| Crystal | Symmetry | System | Theory | Remark | Emission width at 0 K (electron capture at charge -1) [eV] |
|---|---|---|---|---|---|
| monoclinic HfO$_2$ | No. 14 | substitutional Ba impurity at the Hf site (Ba$_\text{Hf}$), net spin 1 μB at charge -1 and 0 μB at charge -2 | DFT (r2SCAN) | one charge is never the lowest (negative U); such values missed their lab check | 0.53 |